Calculated properties

Zr2NbMoC4 in C2/m, (010) surface, 6.4 Å thick layer by DFT-PBE → surface energy per unit area 2.78 J/m²
In2AlAs2Sb in Imm2 by DFT-PBE → lowest optical-branch frequency at the BZ center (negative for an imaginary mode) 45.75 cm-1
B4N2AsP in P1 by DFT-PBEsol → DOS near EF (about ±0.4 eV) 0.150 states/eV per atom
SnO2 in P3221, (0001) surface, 8.3 Å film by DFT-PBEsol → average nearest-neighbour interatomic distance 1.955 Å, geometric slab thickness excluding atomic radii 6.115 Å, shortest interatomic distance d_min 1.921 Å